First-principles data

| Crystal | Space group | Functional | Remark | Result |
|---|---|---|---|---|
| tetragonal TiTa5Mn4 | No. 123 | r2SCAN meta-GGA | - | mean Bader charge (Ti) 0.95 e; mean Bader charge (Ta) 0.40 e; mean Bader charge (Mn) -0.74 e |
| orthorhombic NaCoBr3 | No. 40 | r2SCAN+U+rVV10 | - | net moment 0.00 μB/atom |
| monoclinic Pb3Cu3(PO4)4 | No. 15 | r2SCAN meta-GGA | - | sizes of spin moments (with spin-orbit coupling, Cu) 0.70 μB; net spin moment (with spin-orbit coupling) 1.00 μB per formula unit |
| orthorhombic La3BiS6 | No. 36 | HSE06 hybrid DFT | - | calculated least direct gap 2.41 eV; calculated band gap with spin-orbit coupling 1.99 eV; calculated least direct gap with spin-orbit coupling 2.15 eV |
| HfGeS | I4/mmm | r2SCAN meta-GGA | - | states at the Fermi level per eV per atom of its element (Hf 5d) 0.42; states at the Fermi level per eV per atom of its element (Ge 4s) 0.058; states at the Fermi level per eV per atom of its element (Ge 4p) 0.14; states at the Fermi level per eV per atom of its element (S 3p) 0.061 |
| cubic TiRuPtZn | No. 216 | r2SCAN meta-GGA | metallic, and in good metals electrons carry most of the heat | bulk over shear modulus 2.18; longitudinal sound speed 5.45 km/s; transverse sound speed 2.91 km/s; mean sound speed 3.25 km/s; Debye temperature 400 K; minimum lattice thermal conductivity 1.1 W/(m K) |
| La2Bi2OS4F | P-4m2 | r2SCAN meta-GGA | - | absorption of a small sphere in water (400 to 700 nm) 14 μm²/μm³; absorption of a small sphere in water (700 to 1350 nm) 15 μm²/μm³ |
| hexagonal Ca2Au6Zn9 | No. 191 | r2SCAN meta-GGA | - | interband ε2 (3 eV) 4.9; interband ε2 (5 eV) 5.4 |
| orthorhombic CsKBaCdBi2 | No. 26 | r2SCAN+rVV10 | - | states at the Fermi level per eV per atom of its element (Ba 5d) 0.002; states at the Fermi level per eV per atom of its element (Cd 4d) 0.00; states at the Fermi level per eV per atom of its element (Bi 6s) 0.00; states at the Fermi level per eV per atom of its element (Bi 6p) 0.021 |
| tetragonal Ga5AlSn | No. 123 | r2SCAN meta-GGA | - | states at the Fermi level 0.38 per eV per atom |
| tetragonal Hf3Ru2Pt | No. 123 | r2SCAN meta-GGA | - | width of hyperbolic range 0.00 eV; mean interband ε2 from 800 to 2500 nm 29 |
| cubic AcCrO3 | No. 221 | r2SCAN+U | - | electrons per atom (filled shells, Cr 3d) 4.1; band centre from the valence band top (filled shells, Cr 3d) -2.38 eV; electrons per atom (filled shells, Ac 6d) 1.0; band centre from the valence band top (filled shells, Ac 6d) -3.60 eV; electrons per atom (filled shells, Ac 5f) 0.4; band centre from the valence band top (filled shells, Ac 5f) -3.16 eV |
| triclinic Mg3V4(PO4)6 | No. 2 | r2SCAN+U | - | electrons per atom (filled shells, V 3d) 3.1; band centre from the valence band top (filled shells, V 3d) -2.15 eV; electrons per atom (filled shells, P 3p) 1.0; band centre from the valence band top (filled shells, P 3p) -6.63 eV; electrons per atom (filled shells, O 2p) 5.1; band centre from the valence band top (filled shells, O 2p) -4.37 eV |
| rhombohedral K3Ag3P2 | No. 166 | r2SCAN+rVV10 | - | electron density of states mass 0.44 m_e; effective density of conduction states at 300 K 7.4e+18 per cm³; distance to the next conduction band 0.84 eV; hole mass 0.86 m_e; hole density of states mass 1.4 m_e; effective density of valence states at 300 K 4.4e+19 per cm³ |
| rhombohedral SrCu2In | No. 166 | r2SCAN meta-GGA | - | elastic constant (C11) 124 GPa; elastic constant (C12) 58.5 GPa; elastic constant (C13) 16.5 GPa; elastic constant (C33) 72.8 GPa; elastic constant (C44) 12.8 GPa; elastic constant (C14) -0.2 GPa |
| orthorhombic Mg3Pt3Al | No. 65 | r2SCAN meta-GGA | - | width of hyperbolic range 0.00 eV; mean interband ε2 from 800 to 2500 nm 33 |
| orthorhombic VIrB3 | No. 63 | r2SCAN meta-GGA | - | interband ε2 (0.5 eV) 36; interband ε2 (0.75 eV) 43; interband ε2 (1 eV) 40; interband ε2 (1.25 eV) 36; interband ε2 (1.5 eV) 29; interband ε2 (2 eV) 23 |
| hexagonal Ta2FeAl3 | No. 194 | r2SCAN meta-GGA | - | bulk modulus 172 GPa |
| hexagonal PrNiZn | No. 189 | r2SCAN meta-GGA | - | width of hyperbolic range 0.00 eV; mean interband ε2 from 800 to 2500 nm 46 |
| monoclinic C4H12N6NiS2 | No. 14 | r2SCAN+rVV10 | - | electron density of states mass 3.2 m_e; effective density of conduction states at 300 K 1.4e+20 per cm³; distance to the next conduction band 0.08 eV; hole mass 14 m_e; hole density of states mass 15 m_e; effective density of valence states at 300 K 1.4e+21 per cm³ |
| tetragonal Zr5Se4 | No. 87 | r2SCAN meta-GGA | - | nearest neighbours (Zr–Se) 2.76 Å |
| trigonal Pr2H2I3Br | No. 156 | r2SCAN+rVV10 | - | mean electron mass 1.10 m_e |
| hexagonal LaAgSi | No. 194 | r2SCAN meta-GGA | - | mean interband ε2 from 800 to 2500 nm 22 |
| Hf9TiIn2 | P4/mmm | r2SCAN meta-GGA | - | mean Bader charge (Hf) 0.22 e; mean Bader charge (Ti) 0.66 e; mean Bader charge (In) -1.32 e |
| monoclinic Cs2MgU2Se6 | No. 12 | r2SCAN+rVV10 | - | nearest neighbours (Mg–Se) 2.81 Å; nearest neighbours (U–Se) 2.83 Å; nearest neighbours (Cs–Se) 3.58 Å |
| Sr3Th2PuN6 | C2/m | r2SCAN meta-GGA | - | net moment 0.33 μB/atom |
| monoclinic SrAgSbSe3 | No. 11 | r2SCAN+SOC | - | valence spin splitting 0.00 meV; valence spin splitting coefficient α 0.00 eV Å; conduction spin splitting 0.00 meV; conduction spin splitting coefficient α 0.00 eV Å |
| orthorhombic Ca5Ga2N4 | No. 64 | r2SCAN meta-GGA | - | spin polarisation of current 4 % |
| rhombohedral CaMg2Zn2Sn2 | No. 166 | r2SCAN meta-GGA | - | interband ε2 (3 eV) 23; interband ε2 (5 eV) 3.0 |
| orthorhombic FeNi4Pt | No. 65 | r2SCAN meta-GGA | - | magnetisation 1.10 T; spin polarisation at Fermi level -53 % |
| Ag4ZnGa7 | P-3m1 | r2SCAN meta-GGA | - | nearest neighbours (Zn–Ga) 2.68 Å; nearest neighbours (Ga–Ga) 2.76 Å; nearest neighbours (Ag–Ga) 2.77 Å |
| orthorhombic Nb3MoRu | No. 63 | r2SCAN meta-GGA | - | mean Bader basin volume (Nb) 15.1 Å³; mean Bader basin volume (Mo) 17.8 Å³; mean Bader basin volume (Ru) 19.6 Å³ |